{"formula": "YScMgRu", "sg": "P4mm", "xc": "r²SCAN", "wavelength of the dip in R(λ) [nm]": 660, "reflectance at the dip minimum [%]": 53}
{"formula": "V2WRu", "sg": "P4/mmm", "xc": "r²SCAN", "wavelength of the dip in R(λ) [nm]": 410, "reflectance at the dip minimum [%]": 59}
{"formula": "YHfRu2", "sg": "Fm-3m", "xc": "r²SCAN", "wavelength of the dip in R(λ) [nm]": 440, "reflectance at the dip minimum [%]": 38}
{"formula": "Sc3In2", "sg": "R-3m", "xc": "r²SCAN", "wavelength of the dip in R(λ) [nm]": 660, "reflectance at the dip minimum [%]": 46}
{"formula": "Mg4Ni5Sb4", "sg": "R3m", "xc": "r²SCAN", "wavelength of the dip in R(λ) [nm]": 570, "reflectance at the dip minimum [%]": 28}
{"formula": "Ti4Se5S", "sg": "C2/m", "xc": "r²SCAN", "wavelength of the dip in R(λ) [nm]": 440, "reflectance at the dip minimum [%]": 28}
{"formula": "TiRhPtZn", "sg": "F-43m", "xc": "r²SCAN", "wavelength of the dip in R(λ) [nm]": 560, "reflectance at the dip minimum [%]": 42}
{"formula": "NbVMn2", "sg": "Pmma", "xc": "r²SCAN", "wavelength of the dip in R(λ) [nm]": 500, "reflectance at the dip minimum [%]": 49}